Computed values

Formula  Symmetry  Method  Result
intermetallic ScMgNiZn  F-43m, #216  DFT (r2SCAN)  states at the Fermi level per eV per atom of its element (Sc 3d) 0.99; states at the Fermi level per eV per atom of its element (Ni 3d) 0.54; states at the Fermi level per eV per atom of its element (Zn 3d) 0.013
silver manganese indium selenide (Ag₂MnInSe₄)  I-4, #82  r2SCAN+rVV10  states at the Fermi level per eV per atom of its element (Ag 4d) 0.25; states at the Fermi level per eV per atom of its element (Mn 3d) 0.37; states at the Fermi level per eV per atom of its element (In 5s) 0.008; states at the Fermi level per eV per atom of its element (In 5p) 0.034; states at the Fermi level per eV per atom of its element (Se 4p) 0.54